compound, case, functional, remark, "binding energy of the N 1s photoemission line (zero at the Fermi level, calibrated using one measured line) [eV]"
"W(110), with half a layer of O in threefold hollows (2×1)", "N atom (in H3N2; bonded to H and N, and to 2 W of the surface) of the adsorbed product of the step N2H4 → NHNH2* + H* (N2H4 dissociates at a bond to H), coverage 0.88 per nm²", PBEsol ΔSCF on r2SCAN+rVV10 geometries, "its lab check passed, but had no case like this; the product may have lower forms", 399.67